First-principles data

PBEsol on HSE06 geometries predicts that the carbon-germanium pair (C(N)–Ge(Al)) in wurtzite aluminum nitride (charge -1, spin 1/2, about Cs symmetry, nucleus: Al with 4 N at 1.88 to 1.90 Å, 5.23 Å from the atom with the most spin, mean of 2 alike) (remark: this charge is never the stable one; the isotropic part lacks core polarization) has an isotropic ²⁷Al hyperfine coupling a of 14.1 MHz and an axial ²⁷Al hyperfine coupling b (A∥ = a + 2b) of 0.29 MHz.